DFT results

DD-RSH-CAM run on ordered In0.5Al0.5P (P-4m2), substitutional titanium on the aluminum site (TiAl) finished: distance between Ti and its nearest neighbor P in the +1 charge state = 2.39 Å, Ti dopant offset from the lattice site at q = +1 = 0.00 Å, distance between Ti and its nearest neighbor P in the 0 charge state = 2.46 Å, Ti dopant offset from the lattice site at q = 0 = 0.00 Å, distance between Ti and its nearest neighbor P in the -1 charge state = 2.51 Å, Ti dopant offset from the lattice site at q = -1 = 0.00 Å